First-principles data

- KRbLaSbSe<sub>4</sub> (space group P2/m, #10): r²SCAN density 4.543 g/cm³, mean distance to the nearest neighbour 3.065 Å, lattice constant a 7.544 Å, lattice constant b 4.347 Å, lattice constant c 8.207 Å, β of the conventional cell 107.8 °
- Ba2CdBi2 (space group Cmc21): PBEsol density 6.957 g/cm³, mean distance to the nearest neighbour 3.180 Å, lattice constant a 4.975 Å, lattice constant b 18.42 Å, lattice constant c 8.388 Å, mean distance from the Ba site to its first shell of neighbours 3.784 Å
- Cu<sub>3</sub>ZnAl<sub>2</sub> (space group P4/mmm, #123): r²SCAN density 6.744 g/cm³, mean distance to the nearest neighbour 2.543 Å, lattice constant a 3.003 Å, lattice constant c 8.462 Å, mean distance from the Cu site to its 8 nearest neighbours 2.549 Å
- Zr<sub>6</sub>N<sub>2</sub>O (space group P-31m, #162): r²SCAN density 6.692 g/cm³, mean distance to the nearest neighbour 2.286 Å, lattice constant a 5.695 Å, lattice constant c 5.223 Å, mean distance from the Zr site to its 3 nearest neighbours 2.293 Å